According to r2SCAN+rVV10, wurtzite GaN with Li on 16.7% of the cation sites and Ta on 16.7% of the cation sites (stress-free, one quasi-random Ga32Li8Ta8N48 cell, single domain) (remark: functionals disagree widely) has a clamped-ion piezoelectric constant e33 of -0.74 C/m² and an internal-strain part of the piezoelectric constant e33 of 1.87 C/m².
According to r2SCAN+rVV10, Mg-substituted polar orthorhombic ZrO₂ with Mg on 3.12% of cation sites, having compensating vacancies on 1.56% and uncompensated vacancies on 3.12% of its O sites (unstressed, one Zr₃₁MgO₆₁ special quasi-random structure, single-domain, long axis labelled 1, positive 3 along the polarization relative to the fluorite parent phase) (remark: functionals disagree widely) has a clamped-ion piezoelectric constant e33 of 0.61 C/m² and an internal-strain part of the piezoelectric constant e33 of -2.15 C/m².